According to r²SCAN+rVV10, BaF₄OSn₂ (I4/mmm, tetragonal) has a ¹¹⁹Sn quadrupole splitting of 3.13 mm/s. At the r²SCAN+rVV10 level, Cs₂O₃Sn₂ (I2₁3, cubic) shows a ¹¹⁹Sn quadrupole splitting of 1.74 mm/s.